Within HSE06, NiRuCu3 in Imm2 (remark: doubtful: it includes the strain energy of another functional's geometry) is found to have an E_f of 0.20 eV per atom.

Within PBEsol, Zr2NiAs2 in P6_3/mmc is found to have an E_f of -1.10 eV per atom.

Within GAM, HgZnSn2Sb4 in Aem2 (remark: doubtful: it includes the strain energy of another functional's geometry) is found to have an E_f of 0.08 eV per atom.

Within PBEsol, CuCdGaS3 in Cc (P1 order with 71% unlike pairs) is found to have an E_f of -0.60 eV per atom.

TaRhPtZn in I-4m2 was studied in OFR2 (remark: doubtful: it includes the strain energy of another functional's geometry), where its E_f equals -0.61 eV per atom.

MoCo2Pt in I4/mmm was studied in PBEsol, where its E_f equals -0.10 eV per atom.

Within LAK, Sn2Si3 in Imma (remark: doubtful: it includes the strain energy of another functional's geometry) is found to have an E_f of 0.21 eV per atom.

Within mBEEF, V3CrC4 in P4/mmm is found to have an E_f of -0.26 eV per atom.